Simulation summary

We ran LAK on monoclinic HfTi3Si2Ge2 [Pm] (remark: doubtful: it includes the strain energy of another functional's geometry) and found that its formation energy per atom is -0.6 eV per atom. We ran PBEsol on tetragonal Ba2ZrSnO6 [P4/mmm] (+1.5% (100) biaxial strain) and found that its lowest zone-center optical phonon frequency (negative if imaginary) is 81.99 cm^-1 and its one-third of the trace of the high-frequency dielectric tensor is 4.832.